| compound | case | theory | remark | kinetic energy retained by the reflected helium [eV] | E_out/Ein for reflected He [%] | polar exit angle θf of scattered He, measured from the normal [degrees] | lab-frame scattering angle of reflected He w.r.t. its incident direction [degrees] |
|---|---|---|---|---|---|---|---|
| bare W(100) | one impact of a neutral 25 eV He atom, incident along the normal, on a line that passes 1.27 Å from W at the top and 1.01 Å from W 1.5 Å below the top, slab at 0 K | r2SCAN molecular dynamics | not checked against measurements; one trajectory, not a mean | 21.46 | 85.8 | 39 | 141 |